* tetragonal AlCaSr2N3 (space group P4/mmm): SevenNet-l3i5 (machine-learned potential) lowest optical phonon frequency at Γ (imaginary shown as negative) 77.31 cm-1
* triclinic LiCsTeBrCl5 (space group P1): r²SCAN crystallographic density Dx 2.828 g/cm^3, average nearest-neighbor distance ⟨dNN⟩ 2.664 Å, a 6.570 Å, b lattice parameter 6.756 Å, lattice parameter c 7.928 Å, mean nearest-neighbour (NN) distance of chlorine for a coordination number of 2 2.558 Å
* tetragonal Cd4SeSPo2 (space group I-4): LAK enthalpy of formation -0.6 eV/atom
* AgInSb (space group Ima2): r²SCAN volume 24 Å^3/atom
* triclinic In2ZnSSe3 (space group P1): DD-r²SCANH computed energy band gap 2.5 eV
* tetragonal perovskite lead(II) titanate, +2% uniaxial strain along [100], other dimensions held: DD-r²SCANH computed energy band gap 3.4 eV
* MgCdSi2Sb4 (space group I-4): GGA-PBEsol volume 30 Å^3/atom
* rhombohedral ZnK2Cs2P2 (space group R-3m): r²SCAN electron band mass 0.31 m₀
* trigonal ordered Sn0.6Ge0.4S2 (space group P-3m1), -2.4% biaxial strain in the (0001) plane: HSE computed energy band gap 1.4 eV
* Mn2CoPt (space group P4/mmm): GGA-PBEsol net spin moment 0.7 μB per atom
* rhombohedral GaMg5 (space group R32): r²SCAN electron-phonon resistivity at 300 K 12 micro-ohm cm
* ScIrPdIn (space group I-4m2): r²SCAN+SOC electronic density of states near the Fermi level (within about 0.2 eV) 0.411 states/eV per atom
* trigonal NbTaSrCa3O9 (space group P3m1): GGA-PBEsol (remark: doubtful) hole eff. mass (directional harmonic avg.) 1.873 m₀
* rhombohedral tetraaluminium tricarbide (space group R-3m): PBEsol on HSE06 bands + spin-orbit coupling basal-plane hole mobility at room temperature 29.88 cm²/Vs, hole mobility parallel to c at room temperature 11.59 cm²/Vs, ⟨μh⟩ in the strained plane (300 K) 20.73 cm²/Vs, mobility of holes along the normal to the strained plane at room temperature 29.88 cm²/Vs
* orthorhombic BSeCl (space group Amm2), +1% uniaxial strain along [010]: HSE06+D3 lowest optical phonon frequency at Γ (imaginary shown as negative) 55.10 cm-1
* V5Cr (space group Cmmm): LDA (VWN) electronic density of states near the Fermi level (within about 0.4 eV) 1.422 states/eV per atom